DFT results

At the an optimally tuned hybrid (PBE-based, with a spin-orbit correction) level, CdZn3Se4 (P-43m) shows an offset of the lowest direct gap above the band gap, calculated with the optimally tuned hybrid of 0.00 eV.
According to an optimally tuned hybrid (PBE-based), MgTiN2 (R-3m) has an offset of the lowest direct gap above the band gap, calculated with the optimally tuned hybrid of 1.19 eV, a tuned amount of Fock exchange in the short range of 14.4 % and a ⟨r²⟩ − ⟨r⟩² of the Wannier function used for tuning of 1.71 Å².
At the an optimally tuned hybrid (PBE-based) level, MgCrO4 (Cmcm) shows an offset of the lowest direct gap above the band gap, calculated with the optimally tuned hybrid of 0.10 eV, a tuned amount of Fock exchange in the short range of 21.1 % and a ⟨r²⟩ − ⟨r⟩² of the Wannier function used for tuning of 1.02 Å².
At the an optimally tuned hybrid (PBE-based, with a spin-orbit correction) level, monoclinic Li2ZrO3 shows an offset of the lowest direct gap above the band gap, calculated with the optimally tuned hybrid of 0.02 eV.
According to an optimally tuned hybrid (PBE-based), Sc2S3 (Fddd) has an offset of the lowest direct gap above the band gap, calculated with the optimally tuned hybrid of 0.03 eV, a tuned amount of Fock exchange in the short range of 30.0 % and a ⟨r²⟩ − ⟨r⟩² of the Wannier function used for tuning of 2.22 Å².
At the an optimally tuned hybrid (PBE-based, with a spin-orbit correction) level, Ag2Ti4O9 (C2/m) shows an offset of the lowest direct gap above the band gap, calculated with the optimally tuned hybrid of 0.02 eV.
According to an optimally tuned hybrid (PBE-based, with a spin-orbit correction), Li2SrP2 (I4/mmm) has an offset of the lowest direct gap above the band gap, calculated with the optimally tuned hybrid of 0.76 eV.
According to an optimally tuned hybrid (PBE-based, with a spin-orbit correction), Sr3GaN3 (P63/m) has an offset of the lowest direct gap above the band gap, calculated with the optimally tuned hybrid of 0.10 eV.
At the an optimally tuned hybrid (PBE-based, with a spin-orbit correction) level, Ba3In2O6 (I4/mmm) shows an offset of the lowest direct gap above the band gap, calculated with the optimally tuned hybrid of 0.71 eV.
According to an optimally tuned hybrid (PBE-based, with a spin-orbit correction), bismutocolumbite (BiNbO4) has an offset of the lowest direct gap above the band gap, calculated with the optimally tuned hybrid of 0.10 eV.
According to an optimally tuned hybrid (PBE-based, with a spin-orbit correction), HfSe2S (P21/m) has an offset of the lowest direct gap above the band gap, calculated with the optimally tuned hybrid of 0.18 eV.
According to an optimally tuned hybrid (PBE-based, with a spin-orbit correction), Sc3Ga5O12 (Ia-3d) has an offset of the lowest direct gap above the band gap, calculated with the optimally tuned hybrid of 0.00 eV.
At the an optimally tuned hybrid (PBE-based, with a spin-orbit correction) level, 4H-ZnS shows an offset of the lowest direct gap above the band gap, calculated with the optimally tuned hybrid of 0.00 eV.
According to an optimally tuned hybrid (PBE-based), epsilon-VO(PO4) (Cc) has an offset of the lowest direct gap above the band gap, calculated with the optimally tuned hybrid of 0.03 eV, a tuned amount of Fock exchange in the short range of 30.0 % and a ⟨r²⟩ − ⟨r⟩² of the Wannier function used for tuning of 0.93 Å².
According to an optimally tuned hybrid (PBE-based, with a spin-orbit correction), orthorhombic GeS has an offset of the lowest direct gap above the band gap, calculated with the optimally tuned hybrid of 0.00 eV.
At the an optimally tuned hybrid (PBE-based, with a spin-orbit correction) level, BaIn2Te2S2 (Cccm) shows an offset of the lowest direct gap above the band gap, calculated with the optimally tuned hybrid of 0.25 eV.
According to an optimally tuned hybrid (PBE-based, with a spin-orbit correction), HfGeO4 (I41/a) has an offset of the lowest direct gap above the band gap, calculated with the optimally tuned hybrid of 0.17 eV.
At the an optimally tuned hybrid (PBE-based, with a spin-orbit correction) level, CuCdAlTe3 (I-42d) shows an offset of the lowest direct gap above the band gap, calculated with the optimally tuned hybrid of 0.00 eV.
At the an optimally tuned hybrid (PBE-based) level, NaTmMo2O8 (P4/nnc) (remark: 4f levels left out) shows an offset of the lowest direct gap above the band gap, calculated with the optimally tuned hybrid of 0.00 eV, a tuned amount of Fock exchange in the short range of 21.9 % and a ⟨r²⟩ − ⟨r⟩² of the Wannier function used for tuning of 1.08 Å².
According to an optimally tuned hybrid (PBE-based, with a spin-orbit correction), triclinic BiTaO4 has an offset of the lowest direct gap above the band gap, calculated with the optimally tuned hybrid of 0.01 eV.
According to an optimally tuned hybrid (PBE-based), CaB2C2 (I4/mcm) has an offset of the lowest direct gap above the band gap, calculated with the optimally tuned hybrid of 0.58 eV, a tuned amount of Fock exchange in the short range of 17.6 % and a ⟨r²⟩ − ⟨r⟩² of the Wannier function used for tuning of 3.04 Å².
According to an optimally tuned hybrid (PBE-based, with a spin-orbit correction), β-GeS2 has an offset of the lowest direct gap above the band gap, calculated with the optimally tuned hybrid of 0.00 eV.
At the an optimally tuned hybrid (PBE-based, with a spin-orbit correction) level, Ag3InF6 (P21/c) shows an offset of the lowest direct gap above the band gap, calculated with the optimally tuned hybrid of 0.00 eV.
According to an optimally tuned hybrid (PBE-based, with a spin-orbit correction), AgHg2GaS4 (I-42m) has an offset of the lowest direct gap above the band gap, calculated with the optimally tuned hybrid of 0.00 eV.
At the an optimally tuned hybrid (PBE-based, with a spin-orbit correction) level, Y2Ti3O9 (Pnma) shows an offset of the lowest direct gap above the band gap, calculated with the optimally tuned hybrid of 0.03 eV.
According to an optimally tuned hybrid (PBE-based, with a spin-orbit correction), Cu2Al2Te3S (C2) has an offset of the lowest direct gap above the band gap, calculated with the optimally tuned hybrid of 0.00 eV.
At the an optimally tuned hybrid (PBE-based, with a spin-orbit correction) level, BaS3 (P-421m) shows an offset of the lowest direct gap above the band gap, calculated with the optimally tuned hybrid of 0.00 eV.
According to an optimally tuned hybrid (PBE-based, with a spin-orbit correction), Na2AgP (Cmcm) has an offset of the lowest direct gap above the band gap, calculated with the optimally tuned hybrid of 0.04 eV.
At the an optimally tuned hybrid (PBE-based) level, NaC2N3 (P21/c) shows an offset of the lowest direct gap above the band gap, calculated with the optimally tuned hybrid of 0.00 eV, a tuned amount of Fock exchange in the short range of 38.4 % and a ⟨r²⟩ − ⟨r⟩² of the Wannier function used for tuning of 1.20 Å².
At the an optimally tuned hybrid (PBE-based, with a spin-orbit correction) level, Zn2TiO4 (P4322) shows an offset of the lowest direct gap above the band gap, calculated with the optimally tuned hybrid of 0.00 eV.
At the an optimally tuned hybrid (PBE-based, with a spin-orbit correction) level, Sr2B2O5 (P21/c) shows an offset of the lowest direct gap above the band gap, calculated with the optimally tuned hybrid of 0.00 eV.
At the an optimally tuned hybrid (PBE-based, with a spin-orbit correction) level, RbBiO2 (C2/c) shows an offset of the lowest direct gap above the band gap, calculated with the optimally tuned hybrid of 0.00 eV.